When tetragonal Ta<sub>2</sub>CrFe (P4<sub>2</sub>/mmc, no. 131) is calculated with PBEsol+SOC, the density of states within about 0.4 eV of the Fermi level is 0.788 states/eV per atom, the largest spin moment on one atom is 0.498 μB and the largest orbital moment on one atom, in size is 0.018 μB.